Computed values

[DFT-r2SCAN] tetragonal Mn5Co (P4/mmm): electrons per atom (filled shells, Mn 3d) = 5.6, band centre from the Fermi level (filled shells, Mn 3d) = -3.13 eV, electrons per atom (filled shells, Co 3d) = 7.9, band centre from the Fermi level (filled shells, Co 3d) = -2.04 eV
[DFT-r2SCAN] orthorhombic Ba2SrAl2Sn2 (Immm) (remark: metallic, and in good metals electrons carry most of the heat): bulk over shear modulus = 1.54, longitudinal sound speed = 3.74 km/s, transverse sound speed = 2.20 km/s, mean sound speed = 2.44 km/s, Debye temperature = 223 K, minimum lattice thermal conductivity = 0.43 W/(m K)
[DFT-r2SCAN] rhombohedral La3Pt8Sb (R3m), 121Sb nuclear gamma resonance (NGR) spectrum: isomer shift against InSb (Sb) = -1.07 mm/s, quadrupole coupling (Sb) = -2.91 mm/s, field gradient Vzz (Sb) = 6.64 ×10²¹ V/m², field gradient's asymmetry (Sb) = 0.00
[DFT-r2SCAN] Rh4AgZn5 (P4/mmm): formation energy = -0.39 eV/atom
[r2SCAN+rVV10 shifted to the HSE06 gap] monoclinic Ba2GaBiO (P21/m): refractive index at long wavelengths = 3.36, electronic permittivity = 11.3, refractive index at 589 nm = 3.70, birefringence at long wavelengths = 0.754, birefringence at 589 nm = 1.527, onset of direct absorption at 1 per μm = 0.64 eV
[r2SCAN+rVV10] monoclinic Cu2NpI6 (C2/m): formation energy = -0.68 eV/atom
[DFT-r2SCAN] tetragonal Y2Au3GaAl4 (P-4m2): nearest neighbours (Au–Al) = 2.44 Å, nearest neighbours (Ga–Al) = 2.58 Å, nearest neighbours (Y–Al) = 3.22 Å
[r2SCAN+rVV10] trigonal GeSiTe3 (P-31m): absorption of a small sphere in water (400 to 700 nm) = 6.7 μm²/μm³, absorption of a small sphere in water (700 to 1350 nm) = 5.1 μm²/μm³
[r2SCAN+U] monoclinic Li3CuNi2O6 (C2/m): electron density of states mass = 5.7 m_e, effective density of conduction states at 300 K = 3.5e+20 per cm³, distance to the next conduction band of its spin = 0.01 eV, hole mass = 1.8 m_e, hole density of states mass = 3.2 m_e, effective density of valence states at 300 K = 1.4e+20 per cm³
[DFT-r2SCAN] orthorhombic Nb5As3 (Pnma): colour CIELAB (L*) = 78, colour CIELAB (a*) = 1, colour CIELAB (b*) = 3, colour CIELAB (C*) = 3
[DFT-r2SCAN] trigonal ScIr2O6 (P-31m): net magnetic moment = 0.00 μB/atom
[DFT-r2SCAN] TaPd6Cu (P4/mmm): electrons per atom (filled shells, Ta 5d) = 3.6, band centre from the Fermi level (filled shells, Ta 5d) = -3.35 eV, electrons per atom (filled shells, Pd 4d) = 9.3, band centre from the Fermi level (filled shells, Pd 4d) = -2.95 eV, electrons per atom (filled shells, Cu 3d) = 9.8, band centre from the Fermi level (filled shells, Cu 3d) = -1.94 eV
[DFT-r2SCAN] hexagonal PbGa12O19 (P63/mmc): theoretical least direct gap with spin-orbit coupling = 3.11 eV
[DFT-r2SCAN] tetragonal RuPtAl2 (P4/mmm): plasma frequency = 4.97 eV, rms Fermi velocity = 9.77 ×10⁵ m/s, resistivity times mean free path = 20.0 ×10⁻¹⁶ Ω m², lowest plasma frequency = 4.81 eV, highest plasma frequency = 5.27 eV, resistivity times mean free path along best axis = 17.8 ×10⁻¹⁶ Ω m²
[r2SCAN+U] Rb2CeNb2O7 (Cmcm): quadrupole coupling size (Nb) = 34.2 MHz, highest NQR line (Nb) = 5.67 MHz
[DFT-r2SCAN] Ca3Ni2Sn2 (Pbcm): states at the Fermi level = 0.42 per eV per atom
[DFT-r2SCAN] CsEuW2O8 (C2/c): nearest neighbours (W–O) = 1.77 Å, nearest neighbours (Eu–O) = 2.36 Å, nearest neighbours (Cs–O) = 2.96 Å
[DFT-r2SCAN] rhombohedral Cm2H4Se (R-3m): sizes of spin moments (with spin-orbit coupling, Cm) = 6.08 μB
[r2SCAN+rVV10] trigonal Nb3SeI6Cl (P3m1): nearest neighbours (Nb–Se) = 2.52 Å, nearest neighbours (Nb–I) = 2.74 Å, nearest neighbours (Nb–Cl) = 2.83 Å
[DFT-r2SCAN] orthorhombic CaLa2H8 (Immm): mean Bader charge (Ca) = 1.52 e, mean Bader charge (La) = 1.84 e, mean Bader charge (H) = -0.65 e
[r2SCAN shifted to the HSE06 gap] monoclinic RbZn(HSeO3)2Br (P2/c): refractive index at long wavelengths = 1.75, electronic permittivity = 3.05, refractive index at 589 nm = 1.77, birefringence at long wavelengths = 0.073, birefringence at 589 nm = 0.081, Abbe number = 38
[r2SCAN+U] rhombohedral SnV6O12 (R-3): states at Fermi level with spin-orbit coupling = 0.25 per eV per atom
[DFT-r2SCAN] orthorhombic ScHfNi2 (Amm2): width of hyperbolic range = 0.00 eV, mean interband ε2 from 800 to 2500 nm = 40
[DFT-r2SCAN] tetragonal La5Rh4Si10 (P4/mbm): mean Bader charge (La) = 1.46 e, mean Bader charge (Rh) = -1.12 e, mean Bader charge (Si) = -0.28 e
[DFT-r2SCAN] NH4LiBeF4 (Pna21): distance to the next valence band = 0.00 eV
[DFT-r2SCAN] cubic Ca3Pt4Al4 (I-43m): unscreened plasma energy of free electrons = 3.74 eV, lowest plasmon = 11.94 eV, plasmonic quality −ε1/ε2 at 633 nm = 0.56, sunlight absorbed by an opaque piece = 35 %, daylight through a 10 nm film = 32 %, mean interband ε2 from 800 to 2500 nm = 42
[DFT-r2SCAN] tetragonal La2InSn2 (P4/mbm): quadrupole coupling size (In) = 132 MHz, highest NQR line (In) = 22.0 MHz, field gradient Vzz (Sn) = -19.1 ×10²¹ V/m², field gradient's asymmetry (Sn) = 0.08
[DFT-r2SCAN] orthorhombic CaPdIn (Pnma): mean Bader basin volume (Ca) = 14.4 Å³, mean Bader basin volume (Pd) = 28.3 Å³, mean Bader basin volume (In) = 25.2 Å³
[DFT-r2SCAN] tetragonal Zr4AlAs (P4/mcc): reflectance (450 nm) = 51 %, reflectance (550 nm) = 55 %, reflectance (633 nm) = 55 %, reflectance (650 nm) = 55 %
[DFT-r2SCAN] trigonal Nb3Fe8Pt (P3m1): mean Bader basin volume (Nb) = 14.4 Å³, mean Bader basin volume (Fe) = 12.2 Å³, mean Bader basin volume (Pt) = 20.0 Å³
[r2SCAN+rVV10] orthorhombic CsGdSiS4 (P212121): formation energy = -1.68 eV/atom
[DFT-r2SCAN] D022 niobium trialuminide (I4/mmm): colour CIELAB (L*) = 78, colour CIELAB (a*) = 2, colour CIELAB (b*) = -3, colour CIELAB (C*) = 4